β-Si<sub>3</sub>N<sub>4</sub>(0001) surface with 6.0 NH<sub>2</sub> and 6.0 NH groups per nm², surface N atom (bonded to H and Si, and to Hf of the adsorbate; accepting an H bond from N; 0.1 Å above the adsorbate-free surface's top heavy atom) beside the adsorbed product of the step N-Hf(NH2)(NEtMe)2* + NH3 → N-Hf(NH2)2(NEtMe)* + HNEtMe (earlier: Hf(NEtMe)4 binds at N-H and loses NEtMe as HNEtMe, then NH3 replaces the grafted group's NEtMe with NH2, releasing HNEtMe), at a coverage of 0.67/nm²; HSE06 ΔSCF on r²SCAN+rVV10 geometries (remark: its lab check passed, but had no case like this; the product may have lower forms); N 1s binding energy (referenced to the vacuum level of the adsorbate-free surface, calibrated to one measured line): 400.36 eV; XPS chemical shift of N 1s from the substrate component: -0.07 eV
a-SiO<sub>2</sub> with CH<sub>3</sub> bonded to surface Si at 4.1 groups/nm², N atom (in a molecule with no bond to the surface; bonded to 2 H and C) of intact adsorbed aniline, at a coverage of 0.69/nm²; HSE06 ΔSCF on r²SCAN+rVV10 geometries (remark: its lab check passed, but had no case like this; one small patch, and a learned potential made the glass); N 1s binding energy (referenced to the vacuum level of the adsorbate-free surface, calibrated to one measured line): 403.63 eV